diamond cubic Si, interstitial Y atom, charge +1, spin 1, about C3v symmetry, nucleus: Si with 4 Si at 2.34 to 2.36 Å, 4.55 Å from the atom with the most spin, mean of 6 alike | PBEsol on HSE06 geometries (remark: the ground state is unsure) | net spin on the atom (in its Voronoi cell): 0.012 electrons